DFT results

According to r2SCAN meta-GGA, a random alloy of Nb0.5Ta0.5Al3 (I4/mmm) has an average first-neighbour Nb–Al interatomic distance of 2.82 Å and an average first-neighbour Ta–Al interatomic distance of 2.82 Å.
According to r2SCAN meta-GGA, a random alloy of Mg0.938Cr0.062O (Fm-3m) has an average first-neighbour Mg–O interatomic distance of 2.11 Å and an average first-neighbour Cr–O interatomic distance of 2.15 Å.
According to r2SCAN+rVV10, the random-alloy phase of PbTe0.257S0.743 (Fm-3m) has an average first-neighbour Pb–Te interatomic distance of 3.18 Å and an average first-neighbour Pb–S interatomic distance of 3.01 Å.
At the r2SCAN meta-GGA level, the random-alloy phase of Ba5Nb0.5Ta3.5O15 (P-3m1) shows an average first-neighbour Nb–O interatomic distance of 1.96 Å and an average first-neighbour Ta–O interatomic distance of 1.96 Å.
According to r2SCAN meta-GGA, the random-alloy phase of Zr5Pt2.25Ir0.75 (P63/mcm) has an average first-neighbour Zr–Pt interatomic distance of 2.91 Å, an average first-neighbour Zr–Ir interatomic distance of 2.88 Å, an average Pt–Pt nearest-neighbor distance of 3.20 Å, an average first-neighbour Pt–Ir interatomic distance of 3.38 Å and an average Ir–Ir nearest-neighbor distance of 3.14 Å.
At the r2SCAN+U level, the random-alloy phase of GdTi0.5Sc0.5O3 (Pnma) shows an average first-neighbour Ti–O interatomic distance of 2.06 Å and an average first-neighbour Sc–O interatomic distance of 2.09 Å.
According to r2SCAN+rVV10, the random-alloy phase of MgTe0.896Se0.104 (P63mc) has an average first-neighbour Mg–Te interatomic distance of 2.79 Å and an average first-neighbour Mg–Se interatomic distance of 2.61 Å.
According to r2SCAN+rVV10, the random-alloy phase of Pb0.5In0.5Te (Fm-3m) has an average first-neighbour Pb–Te interatomic distance of 3.21 Å and an average first-neighbour In–Te interatomic distance of 3.13 Å.
At the r2SCAN meta-GGA level, the random-alloy phase of Zr3Si0.5As0.5 (P42/n) shows an average first-neighbour Zr–Si interatomic distance of 2.82 Å and an average first-neighbour Zr–As interatomic distance of 2.84 Å.
At the r2SCAN meta-GGA level, the random-alloy phase of BP0.238As0.762O4 (I-4) shows an average first-neighbour P–O interatomic distance of 1.53 Å and an average first-neighbour As–O interatomic distance of 1.68 Å.
According to r2SCAN meta-GGA, the random-alloy phase of Ga1.75As0.25O3 (C2/m) has an average first-neighbour Ga–O interatomic distance of 1.95 Å and an average first-neighbour As–O interatomic distance of 2.08 Å.
At the r2SCAN+U level, the random-alloy phase of YV0.5Al0.5O3 (Pnma) shows an average first-neighbour V–O interatomic distance of 2.01 Å and an average first-neighbour Al–O interatomic distance of 1.93 Å.
At the r2SCAN meta-GGA level, the random-alloy phase of Nb5Se3Sb (I4/m) shows an average first-neighbour Nb–Se interatomic distance of 2.70 Å and an average first-neighbour Nb–Sb interatomic distance of 2.83 Å.
According to r2SCAN meta-GGA, the random-alloy phase of Nb3Te0.25Rh0.75 (Pm-3n) has an average first-neighbour Nb–Te interatomic distance of 2.92 Å and an average first-neighbour Nb–Rh interatomic distance of 2.89 Å.
According to r2SCAN+rVV10, the random-alloy phase of W0.381Mo0.619S2 (P63/mmc) has an average first-neighbour W–S interatomic distance of 2.40 Å and an average first-neighbour Mo–S interatomic distance of 2.41 Å.
At the r2SCAN meta-GGA level, the random-alloy phase of Ba2YRu0.25Ir0.75O6 (Fm-3m) shows an average first-neighbour Ru–O interatomic distance of 1.96 Å and an average first-neighbour Ir–O interatomic distance of 1.97 Å.
According to r2SCAN meta-GGA, a random alloy of MgW0.1Mo0.9O4 (P2/c) has an average first-neighbour W–O interatomic distance of 1.84 Å and an average first-neighbour Mo–O interatomic distance of 1.83 Å.
According to r2SCAN meta-GGA, the random-alloy phase of CuIn0.625Ga0.375Se2 (I-42d) has an average first-neighbour In–Se interatomic distance of 2.61 Å and an average first-neighbour Ga–Se interatomic distance of 2.45 Å.
At the r2SCAN+rVV10 level, the random-alloy phase of Ag0.125Cu0.875InSe2 (I-42d) shows an average first-neighbour Ag–Se interatomic distance of 2.60 Å and an average first-neighbour Cu–Se interatomic distance of 2.41 Å.
At the r2SCAN meta-GGA level, the random-alloy phase of Sr0.1Ba0.9WO4 (I41/a) shows an average first-neighbour Sr–O interatomic distance of 2.66 Å and an average first-neighbour Ba–O interatomic distance of 2.76 Å.
According to r2SCAN meta-GGA, the random-alloy phase of Zr0.75Mg0.25 (P63/mmc) has an average Zr–Zr nearest-neighbor distance of 3.19 Å, an average first-neighbour Zr–Mg interatomic distance of 3.21 Å and an average Mg–Mg nearest-neighbor distance of 3.14 Å.
According to r2SCAN+rVV10, the random-alloy phase of Bi0.2As1.8Te3 (R-3m) has an average first-neighbour Bi–Te interatomic distance of 3.12 Å and an average first-neighbour As–Te interatomic distance of 2.95 Å.
According to r2SCAN meta-GGA, the random-alloy phase of ScAgAu3 (I4/m) has an average first-neighbour Sc–Ag interatomic distance of 2.97 Å, an average first-neighbour Sc–Au interatomic distance of 2.91 Å, an average Ag–Ag nearest-neighbor distance of 2.91 Å, an average first-neighbour Ag–Au interatomic distance of 2.91 Å and an average Au–Au nearest-neighbor distance of 2.95 Å.
According to r2SCAN meta-GGA, the random-alloy phase of Si2.625Fe0.375N4 (P63/m) has an average first-neighbour Si–N interatomic distance of 1.74 Å and an average first-neighbour Fe–N interatomic distance of 1.84 Å.